Calculated properties

bare TiN(100) versus amorphous SiO₂ with 4.1 OH per nm², initial uptake of bis(cyclopentadienyl)ruthenium after the inhibitor bis(dimethylamino)dimethylsilane (100 Pa; a full layer wherever it stays), precursor pressure at the surface 10 Pa; transition-state theory on r2SCAN+rVV10 (no better than guessing on published processes) (remark: this method missed its lab check on sticking probabilities; first steps on ideal surfaces, not a film's selectivity; one patch of a glass that a learned potential made; the limits are for a further step that takes 1 s or no time; the slab has a lower form; this approach missed its lab check on selectivity; uptake on SiO2 may be too high; uptake on TiN(100) is rough); lower bound on log₁₀(r_TiN(100)/r_SiO₂) at 150 °C: 9.5; lower bound on log₁₀(r_TiN(100)/r_SiO₂) at 250 °C: 7.5; lower bound on log₁₀(r_TiN(100)/r_SiO₂) at 350 °C: 10.0; upper-bound log10 uptake-rate ratio TiN(100)/SiO₂ at 150 °C: 12.8; upper-bound log10 uptake-rate ratio TiN(100)/SiO₂ at 250 °C: 10.2; upper-bound log10 uptake-rate ratio TiN(100)/SiO₂ at 350 °C: 14.1
OH-terminated m-HfO₂(-111) (terminal OH: 2.3 nm⁻², bridging OH: 2.3 nm⁻²), surface Hf atom (bonded to 6 O, and to N of the adsorbate; 1.5 Å below the adsorbate-free surface's top heavy atom) beside intact adsorbed trimethyl(pyrrolidino)silane, 0.76 nm⁻² coverage; r2SCAN ΔSCF on r2SCAN+rVV10 geometries (remark: its lab check passed, but had no case like this; its calibration, in a metal, may not carry over; less sure for a transition metal in a compound); Hf 4f7/2 core-level binding energy (CLBE, from the surface's pre-adsorption vacuum level, aligned to one measured peak): 21.54 eV
amorphous indium gallium zinc oxide with an atomic ratio of In:Ga:Zn = 1:1:4, O atom (bonded to 2 In and 2 Zn; 2.88 Å from the defect) at interstitial H (charge +1; as a hydroxyl; nearest metals Zn at 2.3 Å, Zn at 2.4 Å, Zn at 2.4 Å, In at 2.5 Å and Zn at 2.6 Å); r2SCAN meta-GGA (remark: such values missed their lab check; a learned potential made the glass; includes a lasting rearrangement of the glass); C_Q (e²qQ/h) of ¹⁷O: 2.87 MHz; η (EFG): 0.40
an N vacancy with added O near the interface of Si3N4 on Si(001), 0.1 Å into the Si from interface 1; HSE06 hybrid DFT (remark: one site in one model; shallow levels aren't counted); thermodynamically stable charge state with the Fermi level at the Si valence band maximum: 1 e; q at EF = E_CBM of Si: 0.00 e
gadolinium–scandium co-doped tetragonal ZrO₂ (P42/nmc), on 6.25% and 6.25% of cation sites respectively, with 3.12% of O sites vacant as compensation, fully relaxed Zr₂₈Gd₂Sc₂O₆₂ supercell, one special quasi-random structure; DFT (PBEsol) (remark: not checked against measurements; 4f levels left out); calculated band-gap energy (counting any defect levels): 3.87 eV
tetragonal KRh₂As₂ (I4/mmm), r2SCAN lattice parameters and atomic positions; DFT (PBEsol); specific Sharvin conductance, (001) plane: 0.120 ×10¹⁵ S/m²; specific Sharvin conductance, (100) plane: 0.378 ×10¹⁵ S/m²; specific Sharvin conductance, (110) plane: 0.364 ×10¹⁵ S/m²; specific Sharvin conductance, (101) plane: 0.365 ×10¹⁵ S/m²; specific Sharvin conductance, (111) plane: 0.358 ×10¹⁵ S/m²
wurtzite-structure AlN containing 16.7 at.% beryllium and 16.7 at.% zirconium relative to total cations, stress-free, Al₃₂Be₈Zr₈N₄₈ SQS supercell, one configuration, monodomain; r2SCAN meta-GGA (remark: not checked against measurements); elastic constant C11: 300 GPa; elastic constant C12: 133 GPa; elastic constant C13: 126 GPa; elastic constant C33: 270 GPa; elastic constant C44: 106 GPa
hydroxylated alpha-Al₂O₃ (0001) carrying 15.3 × 10¹⁴ bridging OH/cm², band of the O-H stretch of weakly hydrogen-bonded OH bonded to two Al (the higher in wavenumber of 2 such; one mode per cell) at the reacting site after the step O-H* + SiMe2(NMe2)2 → O-SiMe2(NMe2)* + HNMe2, 1.4 nm² supercell; r2SCAN+rVV10 (remark: the product may have lower forms); mean internuclear distance r of the bonds taking part in the stretch: 0.955 Å; axial component of the bond's Cartesian interatomic force constant: 51.5 eV/Å²; hydrogen-to-carbon distance in the hydrogen bond: 2.26 Å
wurtzite-structure AlN containing 8.33 at.% zinc and 8.33 at.% zirconium relative to total cations, (0001)-oriented film at +1% biaxial strain, single Al₄₀Zn₄Zr₄N₄₈ special quasirandom structure; HSE06 on r2SCAN+rVV10 geometries (remark: this method missed its lab check); calculated band-gap energy (counting any defect levels): 3.50 eV
single Au atom adsorbed on Ru(0001) with a monolayer of H in the fcc hollow sites; r2SCAN+rVV10 (remark: this method missed its lab check on barriers); minimum activation energy for surface diffusion by hopping: 0.291 eV
β-Si₃N₄ (P6₃/m), Nb atom occupying a Si lattice site, spin state with total moment 0 μB for defect charge -3 and 1 μB for defect charge -4, metastable form of the defect at charge -3; r2SCAN meta-GGA (remark: one charge is never the lowest (negative U); an unsure charge correction); total mass-weighted distortion ΔQ (-3/-4): 1.60 amu^½ Å; largest single-atom relaxation between charge states -3 and -4: 0.14 Å
amorphous indium gallium zinc oxide with an atomic ratio of In:Ga:Zn = 1:2:1, O atom (bonded to 3 Ga; 3.01 Å from the defect) at interstitial H (charge -1; as H on metal; nearest metals Zn at 1.7 Å, Ga at 1.9 Å, Ga at 2.5 Å, Ga at 2.8 Å and Zn at 3.1 Å); HSE06 on r2SCAN geometries (remark: such values missed their lab check; a learned potential made the glass; usually not the lowest form at this charge; includes a lasting rearrangement of the glass); C_Q (e²qQ/h) of ¹⁷O: 5.99 MHz
O-covered TiN(100) at a coverage of 16.8 O atoms/nm², starting from the clean surface, reaction H2O(g) → O(surface) + H2(g), surface unit cell of 0.71 nm²; r2SCAN+rVV10 (remark: not checked against measurements; a rebuilt layer, which a real surface needn't reach; the slab may be too thin); mean ΔE_rxn from zero up to this coverage: -0.80 eV
V_O near the a-Al₂O₃/a-InGaZnO₄ interface, in the amorphous Al₂O₃, 1.2 Å away from interface 1; TASK (remark: one site in one model; one charge is only metastable; includes a wider rearrangement of the stack; a lower structure may be missing; the same calculation in HSE06 missed its lab check); E(+2/+1) − EV, with EV of amorphous InGaZnO₄: 3.06 eV
amorphous SiC:H dielectric whose H atomic fraction is 42% (represented by Si₄₀C₄₄H₆₀), reaction Si-CH3 + NH3 → Si-NH2 + CH4 of one molecule with one Si-CH3 bond, at one 1.87 Å bond picked for a low transition state, with the attacked Si bonded to 1 H and 3 C, and the leaving C to 3 H and 1 Si at angles of 107°, 112° and 114° to the bond; rev-vdW-DF2 on r2SCAN+rVV10 geometries (remark: not checked against measurements; the glass is a bond-switching model); insertion energy of the intact molecule from the gas phase to a site beside the bond in the empty glass: 0.01 eV
amorphous InGaZnO4 (cooled at 270 K/ps), Zn atom (bonded to 5 O and 1 H; to 6 O without the defect; 1.85 Å from the defect) at an O vacancy holding one H (charge +1; as H on metal; the missing O was bonded to 2 In and 2 Zn; nearest metals Zn at 2.0 Å, Zn at 2.0 Å, In at 2.1 Å, Zn at 3.2 Å and Ga at 3.3 Å); LAK on r2SCAN geometries (remark: such values missed their lab check; a learned potential made the glass; includes a lasting rearrangement of the glass; the sign means little, as η is near 1); ⁶⁷Zn quadrupolar coupling constant C_Q: -4.3 MHz
third transition state in the aqueous cleavage of the Si-O bond of SiF3-OSi(OSiH3)3 (a cluster model of SiO2) by HF with H3O⁺, 3 further explicit waters, etchant at 1 mol/L, its parts already together, associative path; at this point: H transfer; B3LYP-D4/C-PCM; distance between the central Si and the leaving O: 1.816 Å; absolute value of the imaginary frequency: 434 cm^-1
cubic Ta (Im-3m), stretched along [111] with all other stress components relaxed to a constant 2 GPa hydrostatic tension, stress and strain in excess of their hydrostatic values; r2SCAN meta-GGA (remark: not checked against measurements; the structure may change to another form before the highest stress; in r2SCAN an instability sets in before the peak); theoretical tensile strength, taken at the first true-stress peak: 29.1 GPa; ε_eng at peak tensile stress: 37.5 %
aniline adsorbed on GaN(0001), with OH on three in four of the top Ga atoms and H2O on the rest, coverage 0.95 per nm², reacted: C6H8N (with H from the surface, unbound); r2SCAN+rVV10 (remark: not checked against measurements; the slab has an unscreened polarization field; the surface is metastable, as it has a lower form; other products may be lower); adsorption energy of the reacted state relative to the gas-phase molecule (negative if exothermic): -0.92 eV
ZrF₄ (β polymorph), (100) surface, reaction Zr(C2H5)2* + 2 F* → Zr vacancy + ZrF2(C2H5)2(g) at a top Zr atom (originally bonded to 6 F), surface unit cell of 1.54 nm²; RPBE//r2SCAN+rVV10 (remark: not checked against measurements); desorption energy (E_des) of the etch product: -0.16 eV
gas-phase reaction NiCl2(tmeda) → NiCl2 + tmeda, tmeda: tetramethylethylenediamine; a collision-limit estimate on PBE0-D3(BJ) (remark: not checked against measurements); log10(k∞,max/s⁻¹) at 200 °C: -5.7; log10(k∞,max/s⁻¹) at 300 °C: -1.5; log10(k∞,max/s⁻¹) at 400 °C: 1.4
Si0.5Ge0.5(100)-(2×1), with one H on each dimer atom, etch step (*Ge)2(*SiH)GeH + HF(g) + HF(g) → (*Ge)2(*SiH)GeF + HF(g) + H2(g) (HF replacing H, with a second HF as the proton's relay), 1.22 nm² cell; ωB97M-V//r2SCAN+rVV10 (remark: not checked against measurements; one random arrangement of the alloy); combined adsorption energy of the two reactant molecules before reaction (negative = exothermic): -0.52 eV; E_rxn, isolated reactants to isolated products: -0.27 eV; final-state energy before desorption, relative to the separated reactants: -0.81 eV; E_des of both gaseous products: 0.54 eV
gas-phase dissociative electron attachment e⁻ + SiF3(NEt2) → SiF3 + NEt2⁻; PBE0-D3(BJ)//ωB97X-D3(BJ) (remark: not checked against measurements); 0 K thermochemical threshold energy: 3.71 eV
cubic C (Fd-3m), tensile loading in the [221] direction, uniaxial stress state; r2SCAN meta-GGA; Cauchy stress at 1% tensile strain: 11.7 GPa; Cauchy stress at 2.5% tensile strain: 28.0 GPa; Cauchy stress at 5% tensile strain: 51.2 GPa; Cauchy stress at 7.5% tensile strain: 69.6 GPa; Cauchy stress at 10% tensile strain: 83.0 GPa; Cauchy stress at 12.5% tensile strain: 91.0 GPa
hexagonal HfOsSi (P-62m); DFT (PBEsol) (remark: the lattice has imaginary phonons at 295 K in one or more functionals); cell parameter a: 6.5756 Å; lattice constant c: 3.7033 Å
*SiBr₂N(CH₃)₂ → *N(CH₃)₂ + *SiBr₂ on the Si-terminated (112) facet of tetragonal-phase WSi₂; harmonic transition-state theory on RPBE//rev-vdW-DF2; log₁₀ of the forward rate constant kf (s⁻¹) at 200 °C: 12.3; log₁₀ of the forward rate constant kf (s⁻¹) at 300 °C: 12.5; log₁₀ of the forward rate constant kf (s⁻¹) at 400 °C: 12.6; base-10 logarithm of the per-site reverse rate constant in s⁻¹ at 300 °C and unit coverages: 7.7
gas-phase dissociative electron attachment e⁻ + InMe3(NCMe) → InMe3⁻ + MeCN, NCMe: acetonitrile; r2SCAN-D4//ωB97X-D3(BJ) (remark: not checked against measurements); 0 K thermochemical threshold energy: 0.13 eV
cubic CdS (F-43m), Al atom occupying a Cd lattice site; r2SCAN meta-GGA; nearest-neighbour distance dNN of Al (neighbour: S), charge +1: 2.29 Å; off-center distance of the Al dopant, charge state +1: 0.01 Å
Si–N bond cleavage by aqueous HF₂⁻ in the silicon nitride cluster model Si(NH₂)₂F-NH₂, microsolvated by 3 extra waters, 1 mol/L etchant, associative route, not the most favorable path found; PBE0-D3(BJ)/SMD//B3LYP-D4 (remark: this method missed its lab check; ωB97M-V's Si-N barriers are far below those from measured etch rates); Gibbs free energy of activation ΔG‡ at 25 °C for the greatest climb from the reactants or any previously reached minimum: 43.1 kJ/mol
gas-phase dissociative ionization e⁻ + AlMe3(NMe3) → AlMe2(NMe3)⁺ + CH3 + 2 e⁻; B2GP-PLYP-D3(BJ)//ωB97X-D3(BJ) (remark: not checked against measurements); 0 K thermochemical threshold energy: 8.21 eV
SiH2Br2 adsorbed on Si-terminated Mo3Si(110); detailed balance with unit sticking on r2SCAN+rVV10//rev-vdW-DF2 (remark: the same calculation in rev-vdW-DF2 missed its lab check on binding energies; some starts fell apart, so it may be short-lived); log10 k_des (s⁻¹) at 200 °C: -1.4; log10 k_des (s⁻¹) at 300 °C: 1.8; log10 k_des (s⁻¹) at 400 °C: 4.0
Si-N bond scission by aqueous H₃PO₄ in Si(NHSiH₃)(NH₂)₂-NHSiH₃ (a model cluster for Si3N4), associative pathway, 3 additional explicit waters, etchant concentration 1 mol/L; ωB97M-V/SMD//B3LYP-D4 (remark: this method missed its lab check); Gibbs free energy of association of the separated reactants into the reactant complex at 25 °C: -4.9 kJ/mol; free energy of the Si–O bond-forming transition state TS1 relative to the isolated reactants at 25 °C: 11.7 kJ/mol; ΔG(INT1, adduct) at 25 °C relative to separated reactants: -28.5 kJ/mol; G(TS2, 2 H transfers) − G(separated reactants) at 25 °C: -2.4 kJ/mol; second-intermediate free energy referenced to the free reactants (adduct, 25 °C): -33.3 kJ/mol; ΔG‡ for Si-N bond cleavage via TS3 measured from the separated reactants at 25 °C: -20.2 kJ/mol